Task: estimate the r²SCAN+SOC result for hole transport in hexagonal Li2O2 (lithium peroxide) in P-6m2, no. 187.
Answer: Seebeck coefficient at 600 K and a carrier concentration of 1e+18 cm⁻³ 780 μV/K, Seebeck coefficient at 600 K and a carrier concentration of 1e+19 cm⁻³ 582 μV/K, Seebeck coefficient at 600 K and a carrier concentration of 1e+20 cm⁻³ 385 μV/K and Seebeck coefficient at 600 K and a carrier concentration of 1e+21 cm⁻³ 197 μV/K

Task: estimate the r²SCAN result for tetragonal CuGaRhO4 in P4_122, no. 91 (at a temperature of 300 K).
Answer: κ_L along a 5.0 W/m-K, LTC along the b-axis 5.0 W/m-K and κ_L,c 4.7 W/m-K

Q: What does r²SCAN+SOC give for hole transport in trigonal SrGeTeO6 in P312, no. 149 (remark: The holes are so heavy that they may hop rather than move in bands, which the calculation assumes)?
A: The Seebeck coefficient at 300 K and a carrier concentration of 1e+18 cm⁻³ is 825 μV/K, the Seebeck coefficient at 300 K and a carrier concentration of 1e+19 cm⁻³ is 627 μV/K, the Seebeck coefficient at 300 K and a carrier concentration of 1e+20 cm⁻³ is 428 μV/K and the Seebeck coefficient at 300 K and a carrier concentration of 1e+21 cm⁻³ is 229 μV/K.

Task: estimate the r²SCAN result for trigonal BaRuTeO6 in P312, no. 149 (at a temperature of 300 K).
Answer: κ_L along a 6.4 W/m-K, LTC along the b-axis 6.4 W/m-K and κ_L,c 3.2 W/m-K

Task: estimate the r²SCAN+rVV10 result for monoclinic Mn2PtSe6 in C2/m, no. 12 (at a temperature of 600 K).
Answer: lattice thermal conductivity κ_L of an individual 100 nm crystallite along the a axis 2.8 W/m-K, single-grain lattice thermal conductivity κ_l (b axis, 100 nm grain) 9.7 W/m-K and grain-interior phonon thermal conductivity parallel to c at 100 nm grain size 2.1 W/m-K

Q: What does r²SCAN give for hexagonal Y3CuGeSe7 in P6_3, no. 173?
A: The optical permittivity ε_opt is 8.39, the ionic contribution to the dielectric constant is 8.07, the optical refractive index is 2.90, the linear birefringence is 0.028, the below-gap reflectance is 0.237 and the clamped-ion polarisability is 47.9 Å³ per formula unit.

When BaNb2O6 (phase not stated) is measured, the density is 5.44 g/cm³.
Q: What does r²SCAN give for BaNb2O6 in Pmma?
A: The energy above the convex hull is 36 meV atom⁻¹, the cohesive energy is 6.63 eV per atom and the crystallographic density D_x is 5.48 g/cm3.

Q: What does r²SCAN+rVV10 give for GaCrSe3 in Cmc21?
A: The u_rms(Se) along a at 298 K is 0.088 Å, the rms displacement of Se along the b axis at 298 K is 0.100 Å and the rms thermal displacement of Se atoms parallel to c at 298 K is 0.093 Å.

Task: estimate the r²SCAN+U result for orthorhombic Sr2Mn2O5 in Pbam, no. 55.
Answer: highest phonon frequency ω_max 734 cm⁻¹, frequency of the highest longitudinal optical (LO) mode at the Γ point 732 cm⁻¹, DOS-weighted average phonon frequency ω_av 312 cm⁻¹, T_D derived from the average phonon frequency 599 K, width of the widest forbidden frequency range between phonon bands 16 cm⁻¹ and ZPE 58.1 meV atom⁻¹

Task: estimate the r²SCAN+rVV10 and r²SCAN result for orthorhombic Zr2Se3S in Pmn2_1, no. 31.
Answer: Froehlich coupling parameter of the electron polaron 1.62, polaronic binding energy of a conduction electron 46 meV, electron effective mass including polaronic renormalisation 1.1 m_e, Fröhlich polaron coupling constant for holes 1.02, E_b (hole polaron) 30 meV and polaronic hole mass 0.43 m_e

Q: What does r²SCAN give for monoclinic Y(SeO3)F in P2_1/c, no. 14?
A: The Froehlich coupling parameter of the electron polaron is 4.18, the polaronic binding energy of a conduction electron is 245 meV, the electron effective mass including polaronic renormalisation is 5.2 m_e, the Fröhlich polaron coupling constant for holes is 6.17 and the average ħω_LO is 55 meV.

Q: What does r²SCAN+SOC give for hole transport in hexagonal SnTa3S6 in P6_3/mcm, no. 193 (remark: The undoped crystal's own electrons and holes change the coefficient by 10 μV/K or more up to 10²¹ per cm³ at 300 K, up to 10²¹ at 600 K and up to 10²¹ at 900 K, and the second set's often at heavier doping and lower temperature too. Those values hang on the overlap, and on giving electrons and holes the same relaxation time. r2SCAN can close a real gap. HSE06 gives these bands no gap)?
A: The Seebeck coefficient at 300 K and a carrier concentration of 1e+18 cm⁻³ is 12 μV/K, the Seebeck coefficient at 300 K and a carrier concentration of 1e+19 cm⁻³ is 12 μV/K, the Seebeck coefficient at 300 K and a carrier concentration of 1e+20 cm⁻³ is 11 μV/K and the Seebeck coefficient at 300 K and a carrier concentration of 1e+21 cm⁻³ is 9 μV/K.